Simulation summary

With RPBE on rescaled r2SCAN geometries, we obtain for cleavage along a (111) plane doped with Ag at Ir sites in Ir (iridium) [Fm-3m, cubic] (3.91 Ag per nm² or 1 per 4 primitive cells of the plane, neutral cell, cut between atomic planes 2.22 Å apart) (remark: not checked against measurements) a change in the work of rigid separation from the pure host value, per silver atom of -0.81 eV, a critical stress σc for rigid cleavage, estimated at the r²SCAN peak-stress opening of 32.1 GPa and a relative change in cohesive strength vs. the pure crystal (estimated at the r2SCAN peak-stress separation) of -14.0 %.